V3CrO9 (C2/c) by r²SCAN+U -> elastic modulus c11 72.5 GPa, elastic modulus c12 33.9 GPa, elastic modulus c13 15.0 GPa, elastic modulus c22 102 GPa, elastic modulus c23 34.6 GPa, elastic modulus c33 72.3 GPa
Ca2AgGa2 (C2/m) by r2SCAN -> elastic modulus c46 4.3 GPa
Ir2ScYGe4 (Immm) by r2SCAN -> elastic modulus c11 199 GPa, elastic modulus c12 69.2 GPa, elastic modulus c13 112 GPa, elastic modulus c22 284 GPa, elastic modulus c23 99.8 GPa, elastic modulus c33 203 GPa
Bi2AuPr (P4/nmm) by r²SCAN+rVV10 -> elastic modulus c11 102 GPa, elastic modulus c12 47.5 GPa, elastic modulus c13 60.6 GPa, elastic modulus c33 84.6 GPa, elastic modulus c44 26.0 GPa, elastic modulus c66 34.5 GPa
HgNaCsS2 (Cmme) by r²SCAN+rVV10 -> elastic modulus c44 11.3 GPa, elastic modulus c55 12.8 GPa, elastic modulus c66 6.8 GPa
Fe2ScSi2 (I4/mmm) by r2SCAN -> elastic modulus c11 170 GPa, elastic modulus c12 128 GPa, elastic modulus c13 85.8 GPa, elastic modulus c33 271 GPa, elastic modulus c44 78.2 GPa, elastic modulus c66 104 GPa
C16H22Ce2O14P4 (P-1) by r²SCAN+rVV10 -> elastic modulus c11 45.2 GPa, elastic modulus c12 25.6 GPa, elastic modulus c13 20.8 GPa, elastic modulus c22 61.6 GPa, elastic modulus c23 25.6 GPa, elastic modulus c33 61.2 GPa
Ba3RuC3N3 (P6_3/m) by r2SCAN -> elastic modulus c11 81.2 GPa, elastic modulus c12 50.8 GPa, elastic modulus c13 15.1 GPa, elastic modulus c33 113 GPa, elastic modulus c44 9.6 GPa
VTiLa2N5 (Cmc2_1) by r2SCAN -> elastic modulus c11 299 GPa, elastic modulus c12 105 GPa, elastic modulus c13 72.7 GPa, elastic modulus c22 209 GPa, elastic modulus c23 126 GPa, elastic modulus c33 180 GPa
In3Se2S2 (C2/m) by r2SCAN -> elastic modulus c44 28.2 GPa, elastic modulus c55 29.0 GPa, elastic modulus c66 26.0 GPa, elastic modulus c15 0.4 GPa, elastic modulus c25 0.7 GPa, elastic modulus c35 9.3 GPa
GaCr4Nb (F-43m) by r2SCAN -> elastic modulus c11 334 GPa, elastic modulus c12 167 GPa, elastic modulus c44 107 GPa
Sn2Au7Rb4 (R-3m) by r2SCAN -> elastic modulus c11 55.1 GPa, elastic modulus c12 32.7 GPa, elastic modulus c13 32.0 GPa, elastic modulus c33 66.1 GPa, elastic modulus c44 11.7 GPa, elastic modulus c14 -5.4 GPa